With DFT-LDA, we obtain for a freestanding sheet of tetragonal AuBr (aurous bromide) in P42/ncm (layer count 2) a mean electron mass of 0.92 electron masses.
Calculations on rhombohedral InAlMgO4 in R3m with r²SCAN yield a computed band gap of 3.30 eV.
With GGA-PBEsol, we obtain for perovskite magnesium metagermanate(100) in Pnma (10.3 Å thin film) an ionization potential of 6.39 eV.
Calculations on rutile germanium(IV) oxide(110) in P42/mnm (15.9 Å thin film) with rigid-ion Morse (force field) yield a surface energy of 1.92 J/m².
Calculations on orthorhombic ordered MgS0.2Se0.6Te0.2(100) in Imm2 (6.4 Å thin film) with TPSS yield an ionization potential of 5.38 eV.
Calculations on a neutral indium vacancy in delafossite copper indium oxide in R-3m (28-atom cell, chemical potentials of the pure elements) with MACE-MPA-0 (machine-learned potential) yield a defect formation energy of 4.36 eV.
With HSE06@PBE, we obtain for a freestanding sheet of monoclinic Sn2GeSSe5 in Cm (layer count 3) (remark: doubtful) an ionization potential of 6.42 eV.
With PET-OMAD-S+D3(BJ) (machine-learned potential), we obtain for cubic tricesium antimonide a volume of 41.9 Å³ per atom.
Calculations on the (110) surface of MgCdZn2O4 in Amm2 (7.7 Å film) with MACE-MPA-0 (machine-learned potential) yield a surface energy of 1.01 J/m².
Calculations on orthorhombic Au2AgSn(001) in Cmcm (7.4 Å thin film) with GGA-PBEsol yield a mean distance to the nearest neighbour of 2.867 Å, a distance between the film's outermost nuclei of 5.148 Å and a shortest distance between two atoms of 2.810 Å.
With r2SCAN+D3(BJ), we obtain for a freestanding sheet of 2H-tantalum disulphide (layer count 2) a mean distance to the nearest neighbour of 2.466 Å, a height between the outermost atoms of 9.168 Å and a mean spacing of the layers of 6.061 Å.
Calculations on rhombohedral ordered Ba0.5Sr0.5O(11-20) in R-3m (7.6 Å thin film) with vdW-DF-cx (remark: doubtful: it includes the strain energy of another functional's geometry) yield a surface energy of 1.15 J/m².
With PBE+D3(BJ), we obtain for a freestanding sheet of monoclinic VNbS4 in Pm (layer count 2) a cleavage energy of 0.59 J/m².
With PET-OMat-S (machine-learned potential), we obtain for FeRh2Ni in P-6m2 an energy of formation of 0.02 eV per atom.
With GGA-PBEsol, we obtain for P substituting for Sb (next to 2 Fe, 1 Os and 3 Sb) in OsFeSb3As in Pm (16.7% P) a density of states within about 0.4 eV of the Fermi level of 0.442 states/eV per atom.
With GGA-PBE, we obtain for Ni4AgCuSn2 in P4/mmm a computed band gap of 0.00 eV.
Calculations on the (110) surface of NiCu2 in C2/m (7.4 Å film) with GGA-PBE yield a mean distance to the nearest neighbour of 2.446 Å, a distance between the film's outermost nuclei of 6.432 Å and a shortest distance between two atoms of 2.362 Å.
Calculations on the (101) surface of Cu2Al3 in I4/mmm (8.2 Å film) with GGA-PBEsol yield a density of states within about 0.2 eV of the Fermi level of 0.379 states/eV per atom.
Calculations on rocksalt aluminium nitride with PET-OMAD-S (machine-learned potential) yield a longitudinal speed of sound in a polycrystal of 11.55 km/s, a transverse speed of sound in a polycrystal of 7.354 km/s and an elastic Debye temperature of 1190 K. In experiments on AlN (P63mc), the longitudinal speed of sound is 10400 m/s, or 10.4 km/s (single crystal, thickness extensional mode) and the transverse speed of sound is 6.27 km/s (typical polycrystalline ceramic, density 3.23 g/cm3). In experiments on AlN (wurtzite, P63mc), the Debye temperature is 950 K (0 K, calorimetric).
With r²SCAN, we obtain for triclinic BaPb2As2O8 in P1 (remark: doubtful: it includes the strain energy of another functional's geometry) an energy of mixing from Pb3As2O8 and Ba3As2O8 in the C2 structure of 2.217 meV/atom.
Calculations on the (010) surface of Hf2ZrTiN4 in C2/m (4.7 Å film) with GGA-PBEsol (remark: doubtful: the cell isn't fully relaxed) yield a surface energy of 3.04 J/m².
Calculations on the (10-10) surface of α-NaS in P-62m (4.4 Å film) with HSE06@PBE yield a computed band gap of 2.25 eV.
Calculations on the (100) surface of Mg2Sn3O8 in C2/m (9.9 Å film) with GGA-PBEsol yield an ionization potential of 6.52 eV.
Calculations on orthorhombic MgIn2Sn in Cmmm with PET-OMat-S (machine-learned potential) yield a volume of 25.9 Å³ per atom.
Calculations on orthorhombic silver aluminium oxide(010) (6.9 Å thin film) with LAK (remark: doubtful: it includes the strain energy of another functional's geometry) yield a surface energy of 1.62 J/m².
With GGA-PBEsol, we obtain for strontium-site sodium in tetragonal Sr2TiTaO6 in P4/mmm (1/8 substitution) a lattice constant a of 3.959 Å, a lattice constant c of 7.919 Å, a mean distance from the doped site to its 12 nearest neighbours of 2.843 Å and a change in volume per atom of -0.645 %.
Calculations on monoclinic ordered Sn0.5Ge0.25Si0.25O2 in P2/m with GGA-PBE yield an energy of formation of -1.75 eV per atom.
Calculations on YTh3 in Pm-3m with PET-MAD-S 1.6 (machine-learned potential) yield a shear modulus (Hill average) of 23.36 GPa, a Young's modulus (Hill average) of 58.56 GPa, a highest zone-centre vibration of the computed cell of 119.1 cm⁻¹, an energy of mixing from Th and Y in the Fm-3m structure of -14.09 meV/atom, a Poisson's ratio (Hill average) of 0.254 and a longitudinal speed of sound in a polycrystal of 2.627 km/s.
With GGA-PBEsol, we obtain for a (100) film of TaGa3 (about 10 Å thick, with Al for the outermost Ga) a mean distance to the nearest neighbour of 2.675 Å, a height between the outermost atoms of 7.764 Å and a distance from a replaced site to the nearest atom of the rest of the film of 2.686 Å.
With SCAN, we obtain for tetragonal CuO (copper monoxide) in P42/mmc a density of states within about 0.4 eV of the Fermi level of 0.561 states/eV per atom.
Calculations on monoclinic Na2ZnGeO4(010) in C2/m (7.6 Å thin film) with GGA-PBE yield a computed smallest direct gap of 1.454 eV.
Calculations on monoclinic Ir2SbAsS2(001) in P21 (5.9 Å thin film) with GGA-PBEsol yield a surface energy of 1.30 J/m².